We ran DFT (r2SCAN) on ordered TaNiIn0.5Ga0.5 (space group P-4m2) and found that its B0 is 170 GPa.

When LiMgNb3O6 (space group P6_322) is calculated with DFT (r2SCAN), the volumetric mass density is 5.82 g/cm^3 and the crystal binding energy relative to isolated atoms is 6.30 eV atom⁻¹.

When GeSbS (space group P222_1) is calculated with r2SCAN+rVV10, the B0 is 26 GPa.

When YIrTe (space group F-43m) is calculated with r2SCAN+rVV10, the volumetric mass density is 9.87 g/cm^3, the crystal binding energy relative to isolated atoms is 5.81 eV atom⁻¹ and the DOS(EF) is 0.008 per eV per atom.

When InAl3Sb4 (space group P3m1) is calculated with r2SCAN+rVV10, the formation energy from the elements is -0.21 eV atom⁻¹.

We ran DFT (r2SCAN) on Sc2MgTiB4N2 (space group R-3m) and found that its formation energy from the elements is -1.19 eV atom⁻¹.

We ran DFT (r2SCAN) on Mn5Sc2S8 (space group I4/mmm) and found that its volumetric mass density is 3.74 g/cm^3, its signed distance to the hull of all other phases (positive above) is 91 meV/atom and its crystal binding energy relative to isolated atoms is 4.58 eV atom⁻¹.

When MgW3O8 (space group P-1) is calculated with DFT (r2SCAN), the computed bandgap energy is 0.00 eV.